Computed values

Compound; Case; Method; Remark; Result
two-atom system of uncharged Zr and Pt in free space; lowest electronic state found, spin-unrestricted; scalar-relativistic LDA; unlike r2SCAN's; "net number of unpaired electrons at 0.35 Å 2; net number of unpaired electrons at 0.4 Å 0.00"
an isolated pair of neutral Zn and Ge atoms; lowest electronic state found, spin-unrestricted; scalar-relativistic Hartree-Fock; unlike r2SCAN's; "net number of unpaired electrons at 0.5 Å 4; net number of unpaired electrons at 0.8 Å 2"
two-atom system of uncharged Kr and Bi in free space; lowest electronic state found, spin-unrestricted; scalar-relativistic MP2; unlike r2SCAN's; "net number of unpaired electrons at 0.45 Å 3; net number of unpaired electrons at 0.6 Å 3"
two-atom system of uncharged Na and Sn in free space; lowest electronic state found, spin-unrestricted; scalar-relativistic r²SCAN; -; "net number of unpaired electrons at 0.6 Å 1; net number of unpaired electrons at 0.7 Å 1; net number of unpaired electrons at 0.8 Å 1; net number of unpaired electrons at 0.9 Å 1; net number of unpaired electrons at 1 Å 1; net number of unpaired electrons at 1.1 Å 3"
an isolated pair of neutral Na and Ge atoms; lowest electronic state found, spin-unrestricted; scalar-relativistic r²SCAN; -; "net number of unpaired electrons at 1 Å 1; net number of unpaired electrons at 1.1 Å 1; net number of unpaired electrons at 1.2 Å 1; net number of unpaired electrons at 1.3 Å 3; net number of unpaired electrons at 1.4 Å 3; net number of unpaired electrons at 1.5 Å 3"
two-atom system of uncharged Rh and La in free space; lowest electronic state found, spin-unrestricted; scalar-relativistic r²SCAN; spin-contaminated, so the true ground state's may differ; "net number of unpaired electrons at 1.6 Å 0.00; net number of unpaired electrons at 1.8 Å 0.00"
an isolated pair of neutral Rh atoms; lowest electronic state found, spin-unrestricted; scalar-relativistic CCSD(T); unlike r2SCAN's; "net number of unpaired electrons at 1.2 Å 0.00; net number of unpaired electrons at 1.3 Å 0.00"
two-atom system of uncharged Ca and Hf in free space; lowest electronic state found, spin-unrestricted; scalar-relativistic MP2; unlike r2SCAN's; "net number of unpaired electrons at 1.8 Å 0.00; net number of unpaired electrons at 2 Å 0.00"
two-atom system of uncharged Ru and Ir in free space; lowest electronic state found, spin-unrestricted; scalar-relativistic r²SCAN; -; "net number of unpaired electrons at 0.9 Å 3; net number of unpaired electrons at 1 Å 3; net number of unpaired electrons at 1.1 Å 1; net number of unpaired electrons at 1.2 Å 1; net number of unpaired electrons at 1.3 Å 1; net number of unpaired electrons at 1.4 Å 1"
two-atom system of uncharged H and Cu in free space; lowest electronic state found, spin-unrestricted; scalar-relativistic r²SCAN; -; net number of unpaired electrons at 1.2 Å 0.00
two-atom system of uncharged Li and Mo in free space; lowest electronic state found, spin-unrestricted; scalar-relativistic r²SCAN; -; "net number of unpaired electrons at 1.4 Å 3; net number of unpaired electrons at 1.5 Å 5; net number of unpaired electrons at 1.6 Å 5; net number of unpaired electrons at 1.8 Å 5; net number of unpaired electrons at 2 Å 5; net number of unpaired electrons at 2.2 Å 5"
two-atom system of uncharged Cd and La in free space; lowest electronic state found, spin-unrestricted; scalar-relativistic ωB97M-V; unlike r2SCAN's; "net number of unpaired electrons at 0.6 Å 3; net number of unpaired electrons at 1 Å 3; net number of unpaired electrons at 1.5 Å 1; net number of unpaired electrons at 1.6 Å 1; net number of unpaired electrons at 1.8 Å 1"
two-atom system of uncharged Co and Mo in free space; lowest electronic state found, spin-unrestricted; scalar-relativistic r²SCAN; spin-contaminated, so the true ground state's may differ; net number of unpaired electrons at 2 Å 3
two-atom system of uncharged Ni and Au in free space; lowest electronic state found, spin-unrestricted; scalar-relativistic r²SCAN; -; "net number of unpaired electrons at 0.35 Å 1; net number of unpaired electrons at 0.4 Å 1; net number of unpaired electrons at 0.45 Å 1; net number of unpaired electrons at 0.5 Å 1; net number of unpaired electrons at 0.6 Å 1; net number of unpaired electrons at 0.7 Å 1"
an isolated pair of neutral Rh and Tl atoms; lowest electronic state found, spin-unrestricted; scalar-relativistic r²SCAN; -; "net number of unpaired electrons at 1.8 Å 0.00; net number of unpaired electrons at 2.2 Å 2; net number of unpaired electrons at 2.4 Å 2"
two-atom system of uncharged Fe and Os in free space; lowest electronic state found, spin-unrestricted; scalar-relativistic ωB97M-V; unlike r2SCAN's; net number of unpaired electrons at 1.6 Å 2
two-atom system of uncharged Sc and Cr in free space; lowest electronic state found, spin-unrestricted; scalar-relativistic MP2; "less sure, as one determinant describes the pair poorly; unlike r2SCAN's"; "net number of unpaired electrons at 1.5 Å 1; net number of unpaired electrons at 1.6 Å 1"
two-atom system of uncharged Rh and Sb in free space; lowest electronic state found, spin-unrestricted; scalar-relativistic Hartree-Fock; unlike r2SCAN's; "net number of unpaired electrons at 0.45 Å 4; net number of unpaired electrons at 0.5 Å 6; net number of unpaired electrons at 0.6 Å 2; net number of unpaired electrons at 1.5 Å 2; net number of unpaired electrons at 1.6 Å 2; net number of unpaired electrons at 1.8 Å 4"
two-atom system of uncharged Fe and Xe in free space; lowest electronic state found, spin-unrestricted; scalar-relativistic LDA; unlike r2SCAN's; net number of unpaired electrons at 2 Å 2
an isolated pair of neutral K and Ag atoms; lowest electronic state found, spin-unrestricted; scalar-relativistic MP2; unlike r2SCAN's; "net number of unpaired electrons at 0.4 Å 2; net number of unpaired electrons at 0.45 Å 2"
two-atom system of uncharged Pd and I in free space; lowest electronic state found, spin-unrestricted; scalar-relativistic Hartree-Fock; unlike r2SCAN's; "net number of unpaired electrons at 0.35 Å 3; net number of unpaired electrons at 0.45 Å 3; net number of unpaired electrons at 0.6 Å 3"
two-atom system of uncharged Si and Pt in free space; lowest electronic state found, spin-unrestricted; scalar-relativistic r²SCAN; -; "net number of unpaired electrons at 1.2 Å 0.00; net number of unpaired electrons at 1.3 Å 0.00; net number of unpaired electrons at 1.4 Å 0.00; net number of unpaired electrons at 1.5 Å 0.00; net number of unpaired electrons at 1.6 Å 0.00; net number of unpaired electrons at 1.8 Å 0.00"
an isolated pair of neutral Se and Mo atoms; lowest electronic state found, spin-unrestricted; scalar-relativistic PBE0; unlike r2SCAN's; "net number of unpaired electrons at 0.3 Å 2; net number of unpaired electrons at 1.4 Å 2; net number of unpaired electrons at 1.5 Å 2; net number of unpaired electrons at 1.6 Å 2"
two-atom system of uncharged He and As in free space; lowest electronic state found, spin-unrestricted; scalar-relativistic r²SCAN; -; "net number of unpaired electrons at 2.2 Å 3; net number of unpaired electrons at 2.4 Å 3; net number of unpaired electrons at 2.6 Å 3; net number of unpaired electrons at 2.8 Å 3; net number of unpaired electrons at 3 Å 3"